## GaBAs2 in R3m, P = 2.5 GPa
HSE06 hybrid DFT results
lowest optical phonon frequency at Γ (imaginary shown as negative): 90.63 cm⁻¹

## MgCdBaTe3 in Cmcm
DFT (PBEsol) results
lowest optical phonon frequency at Γ (imaginary shown as negative): 28.36 cm⁻¹

## NbTiMo4 in Cmm2
r2SCAN meta-GGA results
lowest optical phonon frequency at Γ (imaginary shown as negative): 69.22 cm⁻¹

## W4Ti in R-3m
EAM (force field) results
lowest optical phonon frequency at Γ (imaginary shown as negative): 136.6 cm⁻¹